DFT results

Task: estimate the PET-MAD-S 1.6+D3(BJ) (machine-learned potential) result for CsPb$_2$F$_5$ in I4/mmm, No. 139 (+1.6% uniaxial deformation along [100], cell otherwise fixed).
Answer: strain energy E$_s$ 1.348 meV atom⁻¹ and uniaxial stress σ (positive in tension) 1.407 GPa

Q: What does r2SCAN give for NaBiHf$_2$O$_6$ in Imm2, No. 44 (uniaxially strained by -2% along [001])?
A: The strain energy E$_s$ is 2.982 meV atom⁻¹ and the uniaxial stress σ (positive in tension) is -3.625 GPa.

Task: estimate the SevenNet-l3i5 (machine-learned potential) result for VCrPt$_4$ in Pmmm, No. 47 (uniaxially strained by -1.5% along [010]).
Answer: strain energy E$_s$ 0.591 meV atom⁻¹ and uniaxial stress σ (positive in tension) -0.834 GPa

Q: What does r2SCAN+rVV10 give for ordered PbSe$_{0.5}$Te$_{0.5}$ in P4/nmm, No. 129 (+2.4% (001) biaxial strain) (remark: doubtful)?
A: The strain energy E$_s$ is 14.28 meV atom⁻¹.

Q: What does PBEsol give for CuAlGaS$_3$Br in Cm, No. 8 (+1.5% shear deformation between [001] and [010])?
A: The strain energy E$_s$ is 0.401 meV atom⁻¹ and the shear stress τ is 0.408 GPa.

Q: What does PBEsol give for BaSrTe2 in R-3m (-1.5% uniaxial strain along [11-20])?
A: The strain energy E$_s$ is 1.082 meV atom⁻¹ and the uniaxial stress σ (positive in tension) is -0.594 GPa.

Task: estimate the r2SCAN result for RbNaMgO$_2$ in C2/c, No. 15 (+3% (001) biaxial strain).
Answer: strain energy E$_s$ 8.552 meV atom⁻¹ and half-trace of the in-plane stress tensor (compression negative) 2.755 GPa

Q: What does MACE-MPA-0+D3(BJ) (machine-learned potential) give for Se$_2$S in C2, No. 5 (+1.2% (010) biaxial strain)?
A: The strain energy E$_s$ is 0.843 meV atom⁻¹ and the half-trace of the in-plane stress tensor (compression negative) is 0.387 GPa.

Q: What does HSE06 give for CdZn3Se2Te2 in Pm (-3.6% biaxial strain in the (010) plane, other dimensions held) (remark: doubtful: two programs disagree under PBEsol)?
A: The strain energy E$_s$ is 28.91 meV atom⁻¹.

Task: estimate the r2SCAN result for CsK2InCl6 in R3 (+1% biaxial strain in the (0001) plane).
Answer: strain energy E$_s$ 0.500 meV atom⁻¹ and half-trace of the in-plane stress tensor (compression negative) 0.230 GPa

Q: What does PET-OMAD-S (machine-learned potential) give for MoPt2-type VPt$_2$ (-2.25% (010) biaxial strain)?
A: The strain energy E$_s$ is 15.30 meV atom⁻¹ and the half-trace of the in-plane stress tensor (compression negative) is -8.127 GPa.

Task: estimate the r2SCAN result for NaInSe$_2$ in P$\bar{3}$m1, No. 164 (-3% biaxial strain in (0001), no Poisson relaxation).
Answer: strain energy E$_s$ 18.32 meV atom⁻¹ and half-trace of the in-plane stress tensor (compression negative) -4.324 GPa

Task: estimate the LDA result for A-type Y$_2$O$_3$ (uniaxially strained by +2.25% along [1$\bar{1}$00]).
Answer: strain energy E$_s$ 1.817 meV atom⁻¹ and uniaxial stress σ (positive in tension) 2.002 GPa

Q: What does SCAN+rVV10 give for ordered Mg$_{0.5}$Zn$_{0.5}$Se in R$\bar{3}$m, No. 166 (-3.6% biaxial strain in (10$\bar{1}$0), no Poisson relaxation)?
A: The strain energy E$_s$ is 31.94 meV atom⁻¹ and the half-trace of the in-plane stress tensor (compression negative) is -7.843 GPa.

Task: estimate the MS1 result for Ba$_2$CaZn$_3$O$_3$S$_3$ in R3, No. 146 (-3% (0001) biaxial strain).
Answer: strain energy E$_s$ 13.25 meV atom⁻¹ and half-trace of the in-plane stress tensor (compression negative) -4.221 GPa

Q: What does rVV10 give for ordered TlI$_{0.5}$Cl$_{0.5}$ in Amm2, No. 38 (-0.5% (001) biaxial strain)?
A: The strain energy E$_s$ is 0.262 meV atom⁻¹ and the half-trace of the in-plane stress tensor (compression negative) is -0.237 GPa.

Task: estimate the Tersoff (force field) result for α-BeO (+6.75% shear deformation between [1$\bar{1}$00] and [11$\bar{2}$0]).
Answer: strain energy E$_s$ 19.09 meV atom⁻¹ and shear stress τ 12.46 GPa

Q: What does r2SCAN give for LaScIn$_2$O$_6$ in R$\bar{3}$, No. 148 (uniaxially strained by +1.6% along [11$\bar{2}$0])?
A: The strain energy E$_s$ is 2.176 meV atom⁻¹ and the uniaxial stress σ (positive in tension) is 2.887 GPa.

Q: What does r2SCAN give for ZrGeO4 in Cmmm (-1.5% uniaxial strain along [100])?
A: The strain energy E$_s$ is 3.022 meV atom⁻¹ and the uniaxial stress σ (positive in tension) is -5.462 GPa.

Q: What does LDA give for MgTe in F$\bar{4}$3m, No. 216 (-3% biaxial strain in (111), no Poisson relaxation)?
A: The strain energy E$_s$ is 17.51 meV atom⁻¹ and the half-trace of the in-plane stress tensor (compression negative) is -3.002 GPa.

Q: What does PBEsol give for Ga$_2$BP$_3$ in Cmc2$_1$, No. 36 (+1.5% uniaxial deformation along [010], cell otherwise fixed)?
A: The strain energy E$_s$ is 2.490 meV atom⁻¹ and the uniaxial stress σ (positive in tension) is 3.139 GPa.

Q: What does LDA give for Cu2CaGeTe4 in I-42m (-1.6% biaxial strain in the (100) plane)?
A: The strain energy E$_s$ is 1.330 meV atom⁻¹ and the half-trace of the in-plane stress tensor (compression negative) is -0.449 GPa.

Q: What does EAM (force field) give for PtPd$_2$ in Cmcm, No. 63 (uniaxially strained by -3% along [001])?
A: The strain energy E$_s$ is 4.764 meV atom⁻¹ and the uniaxial stress σ (positive in tension) is -3.305 GPa.

Q: What does LDA give for K2MgH3F in Immm (+2% biaxial strain in the (001) plane)?
A: The strain energy E$_s$ is 2.497 meV atom⁻¹ and the half-trace of the in-plane stress tensor (compression negative) is 1.521 GPa.